Calculated properties

HSE06 gives Zr substituting for Cd in wurtzite CdTe [P63mc] (1 in 18) (remark: doubtful) a net spin moment of the cell of 2 μB.
r²SCAN gives InZnPS(11-20) [R3m, #160] (d_slab = 8.0 Å) a theoretical band gap of 2.13 eV.
HISS gives the (010) surface of InGa4AsSb4 [Cm] (6.5 Å film) (remark: doubtful: it includes the strain energy of another functional's geometry) a surface energy of 0.60 J/m².
rev-vdW-DF2 predicts that PdRb2F6(111) [Fm-3m, #225] (d_slab = 14.8 Å) has an ionization potential of 6.97 eV.
HSE06 gives Ag_Pd in Pd4CaGe2 [P42/mnm, #136] (site fraction 1/16) a substitution energy of 1.14 eV.
N12 gives Ag_Zn (site 2 of 2) in Zn2HgCdTe4 [R3m, #160] (site fraction 1/8) a theoretical widest gap near the Fermi level of 0.253 eV and a theoretical gap between filled and empty levels of 0.000 eV.
r2SCANh gives B3AlNP3 [Amm2, #38] a theoretical band gap of 1.13 eV.
r2SCANh predicts that Cl_O (site 4 of 4) in Cu2UP2O10 [C2/m, #12] (site fraction 1/20) has a theoretical widest gap near the Fermi level of 2.111 eV and a theoretical gap between filled and empty levels of 0.000 eV.
PBEsol gives AlB2-type HfB2(10-11) (d_slab = 6.4 Å) a surface energy of 3.27 J/m².
MVS gives PtY2Te(11-20) [R3m, #160] (d_slab = 6.2 Å) an ionization potential of 3.12 eV.
r²SCAN gives In_Pt in L12 PtFe3 [Pm-3m, #221] (site fraction 1/8) a density of states within about 0.4 eV of the Fermi level of 0.852 states/eV per atom, a spin polarisation near the Fermi level of -72.87 % and a largest spin moment on one atom of 3.066 μB.
HSE06 gives neutral V_Ti (next to 3 Ti, 12 Zn and 1 Zr) in Zn8Ti3Zr [P3m1, #156] (36-atom supercell, elemental reference states) (remark: doubtful: it includes the strain energy of another functional's geometry) a defect formation energy of 2.69 eV.
r²SCAN gives MoTa7(11-20) [R-3m, #166] (d_slab = 11.5 Å) a surface energy of 2.62 J/m².
MS-B86bl gives Y3LaN4 [Pm-3m, #221] a theoretical band gap of 0.00 eV.
HSE06 gives Rh_Pt (11-fold site) in Pt2Si [P31m, #157] (site fraction 1/18) a density of states within about 0.4 eV of the Fermi level of 0.195 states/eV per atom.
r²SCAN gives La4Ge2As [I-42d, #122] a density of states within about 0.4 eV of the Fermi level of 0.712 states/eV per atom.
r2SCAN+D3(BJ) predicts that Pd_Ga in wurtzite GaP (site fraction 1/18) (remark: doubtful: the moment doesn't fit the electron count, so bands are partly filled on this k-mesh) has a net spin moment of the cell of 1.148 μB and a largest spin moment on one atom of 0.280 μB.
r²SCAN gives SO3 [P21/c] a theoretical widest gap near the Fermi level of 6.185 eV and a theoretical gap between filled and empty levels of 6.185 eV.
sX-LDA predicts that Al2O3 [C2/c, #15] has a theoretical band gap of 6.21 eV. Experimentally, Al2O3 (α, R-3c) has a band gap of 8.8 eV (300 K).
SevenNet-l3i5 (machine-learned potential) gives the (100) surface of LaSc2Al2 [P4/mbm] (12.8 Å film) a surface energy of 1.14 J/m².
SCAN+rVV10 gives Zn_Ga in Al3GaPAs3 [Pmm2, #25] (site fraction 1/4) (remark: doubtful: it includes the strain energy of another functional's geometry) a substitution energy of 0.96 eV.
optB88-vdW predicts that C substituting for B in Y2Ru2BSi2 [C2/m] (1 in 4) has a density of states within about 0.4 eV of the Fermi level of 0.432 states/eV per atom.
vdW-DF3-opt1 predicts that neutral V_S (site 5 of 10) in MoNb4S10 [R3m, #160] (45-atom supercell, elemental reference states) (remark: doubtful: it includes the strain energy of another functional's geometry) has a defect formation energy of 2.68 eV.
SevenNet-l3i5 (machine-learned potential) gives Sc2Sr2BaO6(101) [I4/mmm, #139] (d_slab = 4.0 Å) a surface energy of 0.63 J/m².